Calculated properties

ZnNi2Si2 [I4/mmm, #139] | DFT-PBEsol | volume: 13.2 Å³/atom
Ti3Cu4Ge2 [P-62m, #189] | DFT (LDA) | volume: 13.4 Å³/atom
Sn4SiGe5 [Imm2], -1% biaxial strain in the (010) plane | DFT (LDA) | volume: 25.4 Å³/atom
Ga4Al2P3As3 [P-4m2, #115] | PET-OMat-S (machine-learned potential) | volume: 22.2 Å³/atom
Sr2Co2GaGe [P4mm, #99] | optB86b-vdW | volume: 21.8 Å³/atom
Pb5SeTe4 [C2/m, #12] | GFN1-xTB (tight binding) | volume: 29.2 Å³/atom
RhNi3 [I4/mmm, #139] | r2SCAN+rVV10 | volume: 11.4 Å³/atom
Ti4Pt4Ge3Si [Pmm2] | DFT-PBEsol | volume: 17.1 Å³/atom
Mg7CdO8 [R-3m, #166] | DFT-PBEsol | volume: 9.8 Å³/atom
MgBe5S2Te4 [P3m1, #156], uniaxially strained by -3% along [0001] | CHGNet 0.3.0+D3(BJ) (machine-learned potential) | volume: 20.2 Å³/atom
NiRe2O8 [P-3m1, #164], biaxial ε∥ = +3%, (0001) plane | LDA+U | volume: 14.6 Å³/atom
Nb2TiMo [Fm-3m] | optB88-vdW | volume: 17.1 Å³/atom